Computed values

- thermal ALD of Mo on Mo(110) from Mo(N(CH3)2)4, then HI, then H2, doses: 10 Pa for 2 s then 100 Pa for 10 s then 100 Pa for 10 s, with 5 s purges: a mean-field microkinetic model on rev-vdW-DF2 (worse than guessing on published processes) (remark: this model missed its lab check; the model has no sink for the precursor's carbon, so any that stays limits growth; saturation is unsure, as dense layers rebuild the surface; no growth of Mo, with solid C favoured; that may be false, as this functional puts deposition too far uphill; not yet steady) net GPC (Mo, 400 °C) 0.0057 atoms/nm²